First-principles data

Hf5TaC4(100) slab (C2/m, monoclinic) by r2SCAN -> E_ad of F using r²SCAN -2.882 eV
Ta4C3 (R3m, rhombohedral) by r2SCAN (remark: −1.93 eV on another face) -> E_ad of F using r²SCAN -2.366 eV
Ti6As2O (C2/m), (001) surface, slab: large by r2SCAN -> E_ad of F using r²SCAN -3.108 eV
Zr3Tc2Al(11-20) slab (P-3m1, trigonal), slab: large by r2SCAN -> E_ad of F using r²SCAN -2.567 eV
Zr2CuSb3 (P-4m2), (001) surface by r2SCAN -> E_ad of F using r²SCAN -0.817 eV
Ti5Co6Cu (Immm), (001) surface by r2SCAN -> E_ad of F using r²SCAN -2.318 eV
Ti4Nb3Al9(101) slab (P4/mmm, tetragonal) by r2SCAN -> E_ad of F using r²SCAN -2.189 eV
BaNi2Al5 (Immm, orthorhombic) by r2SCAN -> E_ad of F using r²SCAN -2.491 eV
Zr3Ru3Ge2B(0001) slab (P-62m, hexagonal), slab: large by r2SCAN -> E_ad of F using r²SCAN -2.85 eV
B2 nickel monoaluminide(110) slab (Pm-3m, cubic), slab: large by r2SCAN -> E_ad of F using r²SCAN -0.908 eV
Co (Fm-3m), (111) surface by r2SCAN -> E_ad of F using r²SCAN -0.787 eV
NaHf5N6 (C2/m, monoclinic) by r2SCAN -> E_ad of F using r²SCAN -2.75 eV